Calculated properties

Formula & Space group & Case & Theory & Density of states within about 0.4 eV of the Fermi energy [states/eV per atom] \\
\hline
Mo2SrSi2C & P4/mmm & neutral interstitial H, 24 atoms/cell & r²SCAN+rVV10 & 0.422 \\
orthorhombic CuSrO2 & - & - & SG4 & 0.180 \\
SrAgZnSi2 & I-4m2 & - & v2-sregTM & 0.230 \\
W2Nb2Se5Te3 & P1 & - & SCAN+rVV10 & 0.488 \\